Computed values

According to DFT (r2SCAN), CuAgAu2 [P4/mmm] has a volume per atom of 15.9 Å³/atom.